Calculated properties

Crystal & Symmetry & Theory & Result \\
\hline
C$_{15}$H$_{17}$F$_2$NO & P$\bar{1}$ & r²SCAN+rVV10 shifted to the HSE06 gap & refractive index at 589 nm in a direction 43° from the b axis 1.58; 589 nm refractive index along an indicatrix axis inclined at 36° to a 1.74; refractive index at 24° from [001] at a wavelength of 589 nm 1.75 \\
ordered Hf$_{0.5}$Zr$_{0.5}$Ni$_3$ & P6$_3$/mmc & r2SCAN meta-GGA & ε$_2$ at 3 eV excluding the intraband (Drude) term 22; ε$_2$ at 5 eV excluding the intraband (Drude) term 8.1 \\
Ca4AlN & Cmcm & r²SCAN+rVV10 & average Bader volume per Ca atom 17.1 Å^3; average Bader volume per Al atom 66.2 Å^3; average Bader volume per N atom 21.0 Å^3 \\
ordered HfGe$_{0.5}$Si$_{0.5}$ & P2$_1$/m & r2SCAN meta-GGA & enthalpy of formation -0.75 eV/atom \\
UNpCl6 & R-3 & r²SCAN+U & enthalpy of formation -2.30 eV/atom \\
Ba2NiRh & R3m & r²SCAN+rVV10 & abs. cross section per particle volume (small sphere in water, 400–700 nm) 18 μm²/μm³; abs. cross section per particle volume (small sphere in water, 700–1350 nm) 6.7 μm²/μm³ \\
RhTe$_2$Br & C2/m & r²SCAN+rVV10 shifted to the HSE06 gap & calculated optical absorption onset relative to E$_g$ 0.70 eV; energy at which direct absorption first reaches 10 per micrometre 1.71 eV; direct optical absorption coefficient α at λ = 589 nm 29 per μm; ideal PCE at 0.5 μm absorber thickness (direct transitions only) 9.9 % \\
nickel aluminum arsenide Ni$_{14}$AlAs & P4/mmm & r2SCAN meta-GGA & electron occupation of the 3d subshell per nickel atom 8.8; E$_F$-referenced center of mass of the occupied Ni 3d partial DOS -2.28 eV; electron occupation of the 3p subshell per aluminum atom 2.5; E$_F$-referenced center of mass of the occupied Al 3p partial DOS -4.44 eV; electron occupation of the 4s subshell per arsenic atom 1.7; E$_F$-referenced center of mass of the occupied As 4s partial DOS -12.72 eV \\
Mg4In2Ga & Immm & r2SCAN meta-GGA & average Bader volume per Mg atom 8.9 Å^3; average Bader volume per In atom 37.0 Å^3; average Bader volume per Ga atom 47.4 Å^3 \\
FeNiPt$_6$ intermetallic & P4/mmm & r²SCAN+SOC & m$_L$(Fe) with spins along the c direction 0.083 μB; m$_L$(Ni) with spins along the c direction 0.049 μB; orbital moment per Fe atom (M ∥ a) 0.057 μB; orbital moment per Ni atom (M ∥ a) 0.018 μB \\
bismuth ruthenium oxide BiRu$_2$O$_6$ & P$\bar{3}$1m & r2SCAN meta-GGA & magnitude of m$_s$(Ru) with SOC 1.28 μB; magnitude of m$_s$(O) with SOC 0.19 μB \\
Gd$_2$Si$_2$O$_7$ & P2$_1$/c & r2SCAN meta-GGA & electron effective mass m$_n$* (density of states) 47 mₑ; N$_c$ at room temperature 8.1e+21 cm^-3; spacing of the two lowest conduction bands in the spin channel of the CBM 0.00 eV; hole effective mass 3.3 mₑ; hole DOS effective mass 3.0 mₑ; effective density of states at the valence band edge at room temperature 1.3e+20 cm^-3 \\
Ti3Zn2 & I4/mmm & r2SCAN meta-GGA & ε$_2$ at 0.5 eV excluding the intraband (Drude) term 45; ε$_2$ at 0.75 eV excluding the intraband (Drude) term 34; ε$_2$ at 1 eV excluding the intraband (Drude) term 37; ε$_2$ at 1.25 eV excluding the intraband (Drude) term 34; ε$_2$ at 1.5 eV excluding the intraband (Drude) term 29; ε$_2$ at 2 eV excluding the intraband (Drude) term 22 \\
La$_3$Ga$_{11}$ intermetallic & Immm & r2SCAN meta-GGA & average La Bader charge 1.38 e; average Ga Bader charge -0.38 e \\
tantalum nickel sulfide TaNi$_3$S$_4$ & P$\bar{4}$3m & HSE06 hybrid DFT & calculated smallest direct gap 1.78 eV \\
Ca2NiIr4Ge3 & P-4m2 & r2SCAN meta-GGA & magnitude of the Ni quadrupole coupling constant 4.96 MHz; maximum nickel nuclear quadrupole resonance (NQR) frequency 2.48 MHz \\
strontium palladium indium germanide Sr$_2$Pd$_4$InGe$_3$ & P$\bar{4}$m2 & r2SCAN meta-GGA & K$_0$ 89 GPa \\
C$_4$H$_4$Br$_2$O$_2$ & Pbca & r²SCAN+rVV10 & C–H nearest-neighbor distance 1.09 angstrom; C–O nearest-neighbor distance 1.21 angstrom; C–Br nearest-neighbor distance 1.94 angstrom \\
Nb$_2$AgSe$_2$S$_4$ & C2/m & r²SCAN+rVV10 & average Bader volume per Ag atom 19.0 Å^3; average Bader volume per Nb atom 12.1 Å^3; average Bader volume per Se atom 26.2 Å^3; average Bader volume per S atom 23.0 Å^3 \\
ScRuIrGa intermetallic & F$\bar{4}$3m & r2SCAN meta-GGA & electron occupation of the 4s subshell per gallium atom 1.1; E$_F$-referenced center of mass of the occupied Ga 4s partial DOS -7.04 eV; electron occupation of the 4p subshell per gallium atom 2.2; E$_F$-referenced center of mass of the occupied Ga 4p partial DOS -3.41 eV \\
RbBaNbS4 & P21/m & HSE06 hybrid DFT & calculated smallest direct gap 3.18 eV; calculated E$_{gap}$ with SO coupling 3.17 eV \\
Al$_2$ZnIr$_2$MnTi$_2$ & P$\bar{4}$m2 & r2SCAN meta-GGA & electron occupation of the 3d subshell per zinc atom 9.9; E$_F$-referenced center of mass of the occupied Zn 3d partial DOS -8.03 eV; electron occupation of the 3p subshell per aluminum atom 2.6; E$_F$-referenced center of mass of the occupied Al 3p partial DOS -3.84 eV \\
lanthanum nickel antimonide LaNiSb$_2$ & P4/nmm & r2SCAN meta-GGA & N(E$_F$) including spin-orbit coupling 0.67 per eV per atom \\
Sc$_6$Si$_2$AsSe$_3$ & C2/m & r2SCAN meta-GGA & electron occupation of the 4p subshell per arsenic atom 4.1; E$_F$-referenced center of mass of the occupied As 4p partial DOS -3.20 eV; electron occupation of the 4p subshell per selenium atom 4.8; E$_F$-referenced center of mass of the occupied Se 4p partial DOS -4.49 eV \\